Simulation summary

## low quartz (SiO2), shear strain of +2.25% between the [1-100] and [0001] directions
hybrid DFT (HSE06) results
lowest optical phonon frequency at Γ (imaginary shown as negative): 116.6 cm⁻¹

## alpha-SnS (Pnma), -2.25% uniaxial strain along [010], other dimensions held
DFT (r2SCAN) results
lowest optical phonon frequency at Γ (imaginary shown as negative): 37.82 cm⁻¹

## Mo2WRu3Ni6 (C2/m), -1.2% biaxial strain in the (001) plane
PET-OMat-S (machine-learned potential) results
lowest optical phonon frequency at Γ (imaginary shown as negative): 83.44 cm⁻¹

## Ba2IrCu (R3m, no. 160)
SevenNet-0 (machine-learned potential) results
lowest optical phonon frequency at Γ (imaginary shown as negative): 48.24 cm⁻¹

## Lu2Sn2O7 (C2/m, no. 12)
HISS results
lowest optical phonon frequency at Γ (imaginary shown as negative): 89.22 cm⁻¹

## Pt5In (P-62m, no. 189)
HSEsol results
lowest optical phonon frequency at Γ (imaginary shown as negative): 50.51 cm⁻¹

## ordered CdSe0.25Te0.75 (Pm, no. 6)
Stillinger-Weber (force field) results
lowest optical phonon frequency at Γ (imaginary shown as negative): 55.87 cm⁻¹

## V4MoC4 (I4/m)
hybrid DFT (HSE06) results
lowest optical phonon frequency at Γ (imaginary shown as negative): 123.5 cm⁻¹

## RbYIn2Br6 (R3, no. 146)
DFT (PBEsol) results
lowest optical phonon frequency at Γ (imaginary shown as negative): 31.97 cm⁻¹
relative permittivity ε_r (electronic contribution, averaged over directions): 3.849
direction-averaged n(0): 1.962

## RbCsO6 (Cmmm)
HSE03 results
lowest optical phonon frequency at Γ (imaginary shown as negative): 26.00 cm⁻¹

## B2PAs (P-4m2, no. 115), ε_biax = -0.75% in the (100) plane
PET-OMat-S (machine-learned potential) results
lowest optical phonon frequency at Γ (imaginary shown as negative): 252.9 cm⁻¹

## ZrHgS2 (R-3m, no. 166)
DFT (r2SCAN) results
lowest optical phonon frequency at Γ (imaginary shown as negative): 19.66 cm⁻¹

## Sr3W2O9 (R-3m)
PET-MAD-S 1.6+D3(BJ) (machine-learned potential) results
lowest optical phonon frequency at Γ (imaginary shown as negative): -80.07 cm⁻¹

## NbCuRhAl (P4mm, no. 99)
DFT (PBEsol) results
lowest optical phonon frequency at Γ (imaginary shown as negative): 147.4 cm⁻¹
basal-plane resistivity due to electron-phonon scattering at 300 K: 24.93 micro-ohm cm
e-ph resistivity at 300 K (I ∥ c): 30.72 micro-ohm cm
e-ph coupling constant: 0.546
electron mean free path at 300 K: 5.423 nm

## ordered Cd0.75Hg0.25Se (R3m, no. 160)
DFT (PBEsol) results
lowest optical phonon frequency at Γ (imaginary shown as negative): 21.78 cm⁻¹
κ_L (⊥ c, 300 K): 2.454 W m-1 K-1

## Pd4Au (Immm, no. 71), ε_biax = +1% in the (010) plane
EAM (force field) results
lowest optical phonon frequency at Γ (imaginary shown as negative): 61.03 cm⁻¹